First-principles data

α-quartz SiO2, O-Sn pair (O(i)–Sn(Si)), charge +1, spin 1/2, about C1 symmetry, nucleus: Sn with 5 O at 1.88 to 2.24 Å, part of the defect, 2.2 Å from the atom with the most spin by r2SCAN on HSE06 geometries (remark: the isotropic part lacks core polarization) → Fermi contact term of the ¹¹⁹Sn hyperfine interaction 77.7 MHz, anisotropic ¹¹⁹Sn hyperfine coupling constant b (A∥ = a + 2b) 3.18 MHz
low-density a-InGaZnO4 model with ρ = 5.24 g·cm⁻³, Zn atom (bonded to 4 O; 2.52 Å from the defect) at interstitial H (charge +1; as a hydroxyl; nearest metals Zn at 2.5 Å, Zn at 2.5 Å, In at 2.8 Å, In at 2.8 Å and Ga at 2.9 Å) by HSE06 on r2SCAN geometries (remark: such values missed their lab check; a learned potential made the glass; includes a lasting rearrangement of the glass) → nuclear quadrupole coupling constant C_Q of ⁶⁷Zn 29.4 MHz